Simulation summary

Q: What does harmonic transition-state theory on r2SCAN+rVV10//rev-vdW-DF2 give for transfer of CH₂CHCH₂ from adsorbed Al(CH₂CHCH₂) to the Al/Ni-terminated NiAl(110) surface, leaving Al* (remark: the same calculation in rev-vdW-DF2 missed its lab check on barriers; the saddle has no imaginary mode on a rigid slab)?
A: The log10 k_fwd (s⁻¹) at 200 °C is -1.2, the log10 k_fwd (s⁻¹) at 300 °C is 1.0, the log10 k_fwd (s⁻¹) at 400 °C is 2.6 and the log10 of the reverse rate constant in s⁻¹ at 300 °C, per site at unit coverages is 9.3.

Q: What does B2GP-PLYP-D3(BJ)//ωB97X-D3(BJ) give for gaseous PCl2(OtBu) (name: (tert-butoxy)dichlorophosphine) (remark: not checked against measurements)?
A: The ionisation energy (vertical) is 9.64 eV, the IE_ad is 8.73 eV, the adiabatic electron affinity (AEA) is 0.95 eV and the vertical detachment energy of the anion is 3.16 eV.

Task: estimate the r2SCAN-D4//ωB97X-D3(BJ) result for an intermediate minimum on the potential energy surface for the gas-phase ligand exchange HfF₄ + AlH₃ → HfHF₃ + AlH₂F (spin singlet, original and newly formed bonds coexisting) (remark: not checked against measurements).
Answer: H_rel (298 K, separated reactants as zero) -115.2 kJ/mol

Q: What does RPBE on r2SCAN geometries give for a ruthenium dopant on a niobium site in niobium carbide (NbC) (No. 225) (remark: not checked against measurements; the ideal crystal is unstable in this method)?
A: The dissolution energy of Ru with elemental bulk Ru and Nb as reference states is 3.12 eV.

Task: estimate the ωB97M-V/C-PCM//B3LYP-D4 result for the aqueous Si(OSiH₃)₂F-OSiH₃ + H₃PO₄ reaction (Si–O cleavage, SiO₂ cluster model) (extra explicit waters: 3, etchant: 1 M, mechanism: associative, path: alternative to the lowest found) (remark: this method missed its lab check).
Answer: maximum Gibbs energy rise from the reactants or any minimum to a later transition state at 25 °C 74.2 kJ/mol

Task: estimate the r2SCAN+rVV10 with PBEsol's Born charges and ε∞ result for the RP-type layered perovskite Sr₂TiO₄ ((001) film at +3% biaxial strain, space group Fmm2, the ideal Ruddlesden-Popper cell's axes a ≤ b, single domain at 0 K and fixed strain) (remark: this method missed its lab check; functionals give different space groups; the cell is polar, so this may be a frozen ferroelectric's response).
Answer: average static dielectric constant 81.7, static dielectric constant perpendicular to the film 16.2, a-axis static dielectric constant 114, ε_b(0) 114 and static dielectric tensor component ε_cc 16.2

Task: estimate the ωB97X-D3(BJ) result for gaseous Ga(tBu)⁺ (doublet, cation of: (tert-butyl)gallium).
Answer: q_Hirshfeld(Ga) 0.63 e, total Hirshfeld charge of the C(CH₃)₃ moiety 0.37 e, spin population (Hirshfeld) of the gallium atom 0.32 and Hirshfeld spin population on the tert-butyl ligand 0.69

Task: estimate the rev-vdW-DF2//r2SCAN+rVV10 result for the reaction Cl* + H* → HCl(g) (recombinative desorption; both atoms leave one Ge atom) with both atoms from the first of two neighbouring top atoms that aren't dimerised (GeH-Cl and GeH-H) on otherwise H-covered Si(001)-2×1, with its top two layers of Ge (2.36 nm² supercell) (remark: not checked against measurements).
Answer: reaction energy with products at infinite separation 1.11 eV, reaction energy with products still adsorbed 0.92 eV and E_des of the gaseous product 0.18 eV

Task: estimate the r2SCAN+rVV10 result for MgCp2 adsorbed on bare MgO(100) (molecularly adsorbed at 0.71 per nm²).
Answer: net atoms-in-molecules (Bader) charge on the adsorbate -0.03 e and adsorbate-induced shift of the vacuum level -0.20 eV

Task: estimate the scalar-relativistic r2SCAN result for a single gas-phase pair of neutral Ge and I atoms (most stable electronic state found).
Answer: highest occupied one-electron energy level at an internuclear separation of 0.3 Å -2.45 eV, highest occupied one-electron energy level at an internuclear separation of 0.35 Å -1.64 eV, highest occupied one-electron energy level at an internuclear separation of 0.4 Å -1.03 eV, highest occupied one-electron energy level at an internuclear separation of 0.45 Å -2.95 eV, highest occupied one-electron energy level at an internuclear separation of 0.5 Å -3.85 eV and highest occupied one-electron energy level at an internuclear separation of 0.6 Å -3.08 eV

Q: What does LAK on r2SCAN geometries give for an O atom (bonded to 2 In and 1 Zn; 2.49 Å from the defect) at interstitial H (charge -1; as H on metal; nearest metals Zn at 1.6 Å, In at 2.1 Å, Zn at 2.5 Å, Ga at 2.5 Å and Zn at 3.2 Å) in non-crystalline In–Ga–Zn oxide with [In]:[Ga]:[Zn] = 2:1:2 (remark: such values missed their lab check; a learned potential made the glass; usually not the lowest form at this charge; includes a lasting rearrangement of the glass)?
A: The ¹⁷O QCC (C_Q) is 4.66 MHz.

Task: estimate the ωB97M-V//r2SCAN+rVV10 result for (cyclopentadienyl)trimethoxohafnium adsorbed on a full inhibitor layer of acetic acid (bound by AcOH + OH* → C2H3O2* + H2O; 3.4 per nm²), less one molecule per cell, on amorphous SiO₂ with 4.1 OH/nm² (surface cell area 1.45 nm²) (remark: not checked against measurements; one patch of a glass that a learned potential made; the slab has a lower form).
Answer: molecular ΔE_ads (negative for binding) -1.29 eV

Q: What does DFT-r2SCAN give for monoclinic (P21/c) ZrO2 with Gd on 6.25% of the cation sites, Ce on 3.12% of the cation sites and compensating vacancies on 1.56% of the O sites (stress-free, one quasi-random Zr29Gd2CeO63 cell) (remark: not checked against measurements)?
A: The shortest axis of the pseudocubic unit cell is 5.185 Å, the intermediate pseudocubic lattice constant is 5.251 Å and the length of the longest pseudocubic cell edge is 5.348 Å.

Task: estimate the rev-vdW-DF2 result for the AlH₂Cl/Ir(111) adsorption system (remark: a bond is so stretched that an adsorbate may be little more than its pieces).
Answer: ΔE_ZPE upon adsorption 0.07 eV, net QTAIM charge on the adsorbate 1.05 e, adsorption-induced work function shift Δφ for a surface area of 1.03 nm² per adsorbate 0.05 eV and upper end of the adsorbate's harmonic vibrational spectrum 2010 cm⁻¹

Q: What does HSE06 on r2SCAN geometries give for an O atom (bonded to 2 In and 2 Zn; 3.39 Å from the defect) at an O vacancy (charge 0; the missing O was bonded to 1 In, 2 Ga and 1 Zn; nearest metals Ga at 1.5 Å, In at 1.9 Å, Zn at 2.0 Å, Ga at 2.4 Å and In at 3.2 Å) in non-crystalline In–Ga–Zn oxide with [In]:[Ga]:[Zn] = 2:1:3 (remark: such values missed their lab check; a learned potential made the glass)?
A: The ¹⁷O QCC (C_Q) is -1.93 MHz.

Task: estimate the DFT-PBEsol result for the band of the umbrella of CH3 bonded to three Ru (one mode per cell) at the reacting site before the step Me* + H* → CH4 (earlier: CH4 dissociates at a bond to H) on Ru(0001) (clean) (1.0 nm² surface cell) (remark: such values missed their lab check in r2SCAN+rVV10).
Answer: ω_harm 1166 cm⁻¹

Task: estimate the rev-vdW-DF2//r2SCAN+rVV10 result for MoCl5 adsorbed on a full inhibitor layer of isopropanol (bound by iPrOH → C3H7O* + ½ H2; 3.9 per nm²) on bare Mo(110) slab (surface cell area 1.54 nm²) (remark: not checked against measurements; the inhibitors move aside, over an unknown barrier).
Answer: molecular ΔE_ads (negative for binding) -4.37 eV

Task: estimate the PBEsol on r2SCAN geometries result for Hf on Nb's site at the coherent twin boundary on (112) in Nb (Im-3m) (after sliding sideways from the ideal structure) (remark: not checked against measurements).
Answer: E_seg at the site nearest the fault plane, negative for binding -0.136 eV

Q: What does ωB97M-V//ωB97X-D3(BJ) give for the gas-phase dissociative electron attachment e⁻ + OsCl → Os + Cl⁻ (remark: not checked against measurements; includes a large, rough spin-orbit shift)?
A: The thermochemical reaction threshold ΔE(0 K) is -0.06 eV.

Task: estimate the RPBE on rescaled PBEsol geometries result for Cl atom adsorption on the (111) surface of silver (Ag) (No. 225) (Cl in an hcp hollow at the {100}-microfaceted (A) step of unreconstructed (557), coordinated to 2 step-edge Ag and 1 terrace Ag, terrace width 14.1 Å, Cl spacing 8.6 Å along the step) (remark: not checked against measurements).
Answer: energy relative to the most stable terrace site -0.15 eV

Task: estimate the r2SCAN+rVV10 result for non-polar orthorhombic (Pbcn) HfO2 with Zr on 75% of the cation sites, with the dopants filling adjacent cation planes in turn, normal to the polar phase's b axis (no applied stress or strain, modeled with a Zr₂₄Hf₈O₆₄ cell).
Answer: shortest axis of the pseudocubic unit cell 4.980 Å, intermediate pseudocubic lattice constant 5.201 Å and length of the longest pseudocubic cell edge 5.675 Å

Task: estimate the r2SCAN+rVV10//rev-vdW-DF2 result for the BBr₃/W(110) adsorption system (remark: the same calculation in rev-vdW-DF2 missed its lab check; some starts fell apart, so it may be short-lived).
Answer: chemisorption or physisorption energy (negative if bound) -0.96 eV and ΔE_f (vs. HBr(g), BH₃(g), H₂(g)) -3.05 eV

Q: What does r2SCAN+rVV10 give for Pca2₁ ZrO₂ with 3.12% Ca on cation sites, compensated by vacancies on 1.56% of O sites ((001)-oriented film at +2% epitaxial strain, biaxial, one Zr₃₁CaO₆₃ special quasirandom structure, uniform switching in which polar layers become spacers and vice versa) (remark: not checked against measurements; the path passes a structure below both polar states)?
A: The switching barrier E_b is 17.9 meV per formula unit.

Task: estimate the a collision-limit estimate on CCSD(T)//PBE0-D3(BJ) result for the gas-phase reaction WF6(NH3) → WF6 + NH3 (remark: not checked against measurements; at the collision or kT/h limit).
Answer: log10 of an upper bound on the high-pressure rate constant in s⁻¹ at 300 °C 13.1

Q: What does DFT-PBEsol give for polar orthorhombic (Pca21) HfO2 with Al on 12.5% of the cation sites and compensating vacancies on 3.12% of the O sites, with the dopants filling adjacent cation planes in turn, normal to the polar phase's b axis (stress-free, Hf28Al4O62 cell) (remark: not checked against measurements)?
A: The a is 5.210 Å, the b-axis lattice parameter is 4.962 Å and the lattice parameter c is 5.035 Å.

Q: What does r2SCAN+rVV10 give for the removal of one surface atom as CuCl(g) on Cl adsorbed on clean Cu(100), coverage 1.0 nm⁻² (1.01 nm² supercell) (remark: not checked against measurements; an upper bound)?
A: The energy of removal at the most favourable site found, using surface ligands where any are needed is 4.59 eV.

Q: What does DFT-r2SCAN give for an O atom (bonded to 2 In, 1 Ga and 1 Zn at 1.97 to 2.21 Å) in non-crystalline In–Ga–Zn oxide with [In]:[Ga]:[Zn] = 2:2:1 (pristine structure from quench run 2) (remark: such values missed their lab check; a learned potential made the glass)?
A: The ¹⁷O QCC (C_Q) is 1.82 MHz and the quadrupolar asymmetry parameter η_Q is 0.08.

Q: What does DFT-PBEsol give for wurtzite AlN alloyed with Mg and Ge at 8.33% and 8.33% of the cation sites, respectively (zero stress, one Al₄₀Mg₄Ge₄N₄₈ special quasirandom structure (SQS)) (remark: the same calculation in HSE06 missed its lab check)?
A: The calculated energy band gap (counting any defect levels) is 2.91 eV.

Q: What does r2SCAN+rVV10 give for the reaction [C5HF6O2]* + Mo(CO)6 → [C5HF6O2]Mo(CO)5* + CO at a full inhibitor layer of hexafluoroacetylacetone (enol) (bound by Hhfac + OH* → C5HO2F6* + H2O; 2.7 per nm²), less one molecule per cell, on amorphous Al₂O₃ with 7.2 OH/nm² (surface cell area 1.11 nm²) (remark: one patch of a glass that a learned potential made; the slab has a lower form)?
A: The Bader partial charge on the reacting O atom in the transition-state structure is -1.21 e, the Bader partial charge on the reacting Mo atom in the transition-state structure is 1.43 e and the Bader partial charge on the reacting C atom in the transition-state structure is 1.22 e.

Task: estimate the ωB97M-V//ωB97X-D3(BJ) result for the breakup of free Rh(SiH₃)(CO)₃⁺ into the SiH₃⁺ fragment ion and its neutral partner Rh(CO)₃ (remark: not checked against measurements).
Answer: E_diss at 0 K 2.82 eV

Task: estimate the non-spin-polarized r2SCAN+rVV10//rev-vdW-DF2 in VASP result for the reaction Al(CH3CH(CH2)CH3)Cl2* → Al(CH3CH(CH2)CH3)Cl* + Cl* on Al3Sc(111) (remark: the same calculation in rev-vdW-DF2 missed its lab check; these minima needn't be the lowest).
Answer: forward reaction barrier relative to the local minimum directly before the TS 0.119 eV and reverse barrier from the local minimum just after the transition state 0.378 eV

Q: What does transition-state theory on PBE0-D3(BJ) give for the gas-phase reaction Al(NMe2)3 + H2S → Al(NMe2)2(SH) + HNMe2 (remark: not checked against measurements; the reactants first form a complex; the barrier from the reactants' complex may be much higher)?
A: The log10 of the reaction frequency per molecule (s⁻¹) in 100 Pa of co-reactant at 200 °C is 5.1, the log10 of the reaction frequency per molecule (s⁻¹) in 100 Pa of co-reactant at 300 °C is 4.7 and the log10 of the reaction frequency per molecule (s⁻¹) in 100 Pa of co-reactant at 400 °C is 4.4.